First-principles data

Compound, Case, Theory, Remark, d(H–Ti) of the new bond in the product [Å]
amorphous TiO2 with 4.1 OH/nm², "reaction C5H7O2* + H2 → Hacac + H* at a full inhibitor layer of acetylacetone (enol) (bound by Hacac + OH* → C5H7O2* + H2O; 2.0 per nm²), 1.46 nm² cell", r²SCAN+rVV10, one patch of a glass that a learned potential made, 1.72